First-principles data

H-covered Si$_{0.5}$Ge$_{0.5}$(001)-2×1, coherently strained to Si (−2.0% in-plane strain), reaction H* + H* → H2(g) (recombinative desorption) at the two atoms of one dimer (Si-H and Si-H), slab model with a 2.36 nm² lateral cell / r²SCAN+rVV10 (remark: one random arrangement of the alloy) / H-H distance at the transition state (a bond that the reaction forms): 0.97 Å / Si-H distance at the transition state (a bond that the reaction breaks, shorter of two): 1.68 Å / Si-H distance at the transition state (a bond that the reaction breaks, longer of two): 2.10 Å / lower bound on the transition state's imaginary frequency: 891 cm-1
Si(001)-2x1:H, reaction H* + H* → H2(g) (recombinative desorption) at the two atoms of one dimer (Si-H and Si-H), slab model with a 2.36 nm² lateral cell / r²SCAN+rVV10 / H-H distance at the transition state (a bond that the reaction forms): 0.96 Å / Si-H distance at the transition state (a bond that the reaction breaks, shorter of two): 1.69 Å / Si-H distance at the transition state (a bond that the reaction breaks, longer of two): 2.12 Å / lower bound on the transition state's imaginary frequency: 834 cm-1